Q: What does ωB97M-V//ωB97X-D3(BJ) give for the reactant complex of the gas-phase protolysis Ir(acac)(CO)2 + HN(CH3)2 → Ir(N(CH3)2)(CO)2 + Hacac (singlet; Hacac: acetylacetone (enol), acac: acetylacetonate) (remark: not checked against measurements)?
A: The enthalpy relative to the separated reactants at 298 K is -17.5 kJ/mol.

Q: What does PBE0-D3(BJ)//ωB97X-D3(BJ) give for the reactant complex of the gas-phase abstraction Mo(N(CH3)2)4 + H → Mo(CH3NCH2)(N(CH3)2)3 + H2 (calculated as a doublet) (remark: not checked against measurements)?
A: The enthalpy relative to the separated reactants at 298 K is -146.1 kJ/mol.

Task: estimate the PW6B95-D3(BJ)//ωB97X-D3(BJ) result for an intermediate of the gas-phase ligand exchange Pt(MeCp)(CH3)3 + AlH3 → PtH(MeCp)(CH3)2 + AlH2(CH3) (2S+1 = 1, both reactant-side and product-side bonds present) (remark: not checked against measurements).
Answer: enthalpy relative to the separated reactants at 298 K -31.8 kJ/mol

Q: What does ωB97M-V//ωB97X-D3(BJ) give for the reactant complex of the gas-phase ligand exchange MoBr4 + Si2H6 → MoHBr3 + SiH3SiH2Br (triplet) (remark: not checked against measurements)?
A: The enthalpy relative to the separated reactants at 298 K is -11.1 kJ/mol.

Task: estimate the PBE0-D3(BJ)//ωB97X-D3(BJ) result for the reactant complex of the gas-phase oxygen transfer PtCl2(CO) + N2O → PtOCl2(CO) + N2 (in the singlet electronic state) (remark: not checked against measurements; strong spin-orbit coupling is left out).
Answer: enthalpy relative to the separated reactants at 298 K -56.1 kJ/mol

Q: What does ωB97M-V//ωB97X-D3(BJ) give for the product complex of the gas-phase ligand exchange Ir(MeCp)(chd) + Al(CH3)3 → Ir(CH3)(chd) + Al(MeCp)(CH3)2 (singlet; chd: 1,3-cyclohexadiene) (remark: not checked against measurements)?
A: The enthalpy relative to the separated reactants at 298 K is 32.3 kJ/mol.

Q: What does r2SCAN-D4//ωB97X-D3(BJ) give for the post-reaction complex for the gas-phase ligand metathesis RuCl4 + AlH3 → RuHCl3 + AlH2Cl (in the singlet electronic state) (remark: not checked against measurements; a ground state's spin is unsure)?
A: The enthalpy relative to the separated reactants at 298 K is -299.8 kJ/mol.

Q: What does ωB97M-V//ωB97X-D3(BJ) give for the WOF4···SiH2 reactant complex on the gas-phase insertion pathway to WO(SiH2F)F3 (in the singlet electronic state) (remark: not checked against measurements)?
A: The enthalpy relative to the separated reactants at 298 K is -21.8 kJ/mol.

Task: estimate the r2SCAN-D4//ωB97X-D3(BJ) result for the gas-phase complex of MoOF4 with HOSiH2OSiH2OH prior to their reaction to form Mo(OSiH2OSiH2OH)(OH)F4 (singlet; second reactant: a molecular model of a pair of neighbouring silanols; surface modeled: silica) (remark: not checked against measurements).
Answer: enthalpy relative to the separated reactants at 298 K -75.9 kJ/mol

Task: estimate the ωB97M-V//ωB97X-D3(BJ) result for an intermediate of the gas-phase ligand exchange MoCl4 + Al(N(CH3)2)3 → Mo(N(CH3)2)Cl3 + Al(N(CH3)2)2Cl (triplet, with both the old and the new bonds) (remark: not checked against measurements).
Answer: enthalpy relative to the separated reactants at 298 K -209.7 kJ/mol

Task: estimate the PBE0-D3(BJ)//ωB97X-D3(BJ) result for the reactant complex of the gas-phase oxidative addition Rh(acac)(CO) + HI → RhH(acac)I(CO) (singlet; acac: acetylacetonate) (remark: not checked against measurements).
Answer: enthalpy relative to the separated reactants at 298 K -94.8 kJ/mol

Q: What does ωB97M-V//ωB97X-D3(BJ) give for the post-reaction complex for the gas-phase ligand metathesis TaF5 + AlCl3 → TaClF4 + AlCl2F (in the singlet electronic state) (remark: not checked against measurements)?
A: The enthalpy relative to the separated reactants at 298 K is -142.1 kJ/mol.

Task: estimate the PW6B95-D3(BJ)//ωB97X-D3(BJ) result for the product complex of the gas-phase silylation NbI5 + Si2H6 → Nb(SiH3)I4 + SiH3I (singlet) (remark: not checked against measurements).
Answer: enthalpy relative to the separated reactants at 298 K -16.0 kJ/mol

Task: estimate the PBE0-D3(BJ)//ωB97X-D3(BJ) result for a reaction intermediate of ZrF4 + BH3 → ZrHF3 + BH2F (ligand exchange, gas phase) (2S+1 = 1, both reactant-side and product-side bonds present) (remark: not checked against measurements).
Answer: enthalpy relative to the separated reactants at 298 K -70.9 kJ/mol

Task: estimate the PW6B95-D3(BJ)//ωB97X-D3(BJ) result for the product complex of the gas-phase ligand exchange Ir(EtCp)(chd) + Al(CH3)3 → Ir(CH3)(chd) + Al(EtCp)(CH3)2 (singlet; chd: 1,3-cyclohexadiene) (remark: not checked against measurements).
Answer: enthalpy relative to the separated reactants at 298 K 25.6 kJ/mol

Task: estimate the PW6B95-D3(BJ)//ωB97X-D3(BJ) result for the post-reaction complex for the gas-phase ligand metathesis MoO2F2 + AlH(CH3)2 → MoH(O)2F + Al(CH3)2F (in the singlet electronic state) (remark: not checked against measurements).
Answer: enthalpy relative to the separated reactants at 298 K -179.4 kJ/mol

Q: What does PBE0-D3(BJ)//ωB97X-D3(BJ) give for the gas-phase complex formed between WO2Cl2 and H2O prior to the addition step that gives WO(OH)2Cl2 (in the singlet electronic state) (remark: not checked against measurements)?
A: The enthalpy relative to the separated reactants at 298 K is -37.3 kJ/mol.

Q: What does PBE0-D3(BJ)//ωB97X-D3(BJ) give for the reactant complex of the gas-phase ligand exchange Ir(acac)(CO)2 + BH3 → IrH(CO)2 + BH2OC(CH3)(CHC(CH3)(O)) (singlet; acac: acetylacetonate) (remark: not checked against measurements)?
A: The enthalpy relative to the separated reactants at 298 K is -63.2 kJ/mol.

Q: What does ωB97M-V//ωB97X-D3(BJ) give for the reactant complex of the gas-phase abstraction Ru(EtCp)(dmpd) + H → Ru(CH3C(CH2)CHC(CH2)CH2)(EtCp) + H2 (doublet; dmpd: 2,4-dimethylpentadienyl) (remark: not checked against measurements)?
A: The enthalpy relative to the separated reactants at 298 K is -79.5 kJ/mol.

Q: What does ωB97M-V//ωB97X-D3(BJ) give for the pre-reactive complex for gas-phase ligand exchange between Si(OCH3)4 and AlH3 to form SiH(OCH3)3 and AlH2(CH3O) (in the singlet electronic state) (remark: not checked against measurements)?
A: The enthalpy relative to the separated reactants at 298 K is -95.4 kJ/mol.

Q: What does PBE0-D3(BJ)//ωB97X-D3(BJ) give for the reactant complex of the gas-phase ligand exchange Sn(N(CH3)2)4 + AlH3 → SnH(N(CH3)2)3 + AlH2(N(CH3)2) (singlet) (remark: not checked against measurements)?
A: The enthalpy relative to the separated reactants at 298 K is -148.2 kJ/mol.

Q: What does r2SCAN-D4//ωB97X-D3(BJ) give for the reactant complex of the gas-phase reaction CH3CH2OH + Si(O)(OSiH3)2 → Si(OH)(OSiH3)2(OCH2CH3) (singlet; second reactant: a molecular model of a silanone, which is an Si=O; surface modeled: silica) (remark: not checked against measurements)?
A: The enthalpy relative to the separated reactants at 298 K is -116.0 kJ/mol.

Q: What does PW6B95-D3(BJ)//ωB97X-D3(BJ) give for the gas-phase adduct of HfCl4 with HCOOH preceding protonolysis to Hf(HCOO)Cl3 and HCl (in the singlet electronic state) (remark: not checked against measurements)?
A: The enthalpy relative to the separated reactants at 298 K is -71.8 kJ/mol.

Task: estimate the PW6B95-D3(BJ)//ωB97X-D3(BJ) result for the reactant complex of the gas-phase protolysis NiCp2 + HCOOH → Ni(HCOO)Cp + CpH (triplet) (remark: not checked against measurements).
Answer: enthalpy relative to the separated reactants at 298 K -17.3 kJ/mol